Computed values

| compound | symmetry | case | functional | remark | defect formation energy [eV] |
|---|---|---|---|---|---|
| WMoPtAl9 | P312, trigonal | neutral Al vacancy (V_Al) (site 2 of 4), 36-atom supercell, referenced to the pure elements | optPBE-vdW | - | 1.09 |
| Y3Ag2Si4 | C2/m, monoclinic | neutral Si interstitial (Si_i), 27-atom supercell, referenced to the pure elements | GGA-PBEsol | - | 1.26 |
| Y2ScInN4 | Pmm2, orthorhombic | neutral In interstitial (In_i), 32-atom supercell, referenced to the pure elements | HSE | doubtful: it includes the strain energy of another functional's geometry | 9.40 |
| HfZr2 | P6/mmm, hexagonal | neutral Hf interstitial (Hf_i), supercell of 36 atoms, under zirconium-rich conditions | MACE-MPA-0 (machine-learned potential) | - | 4.02 |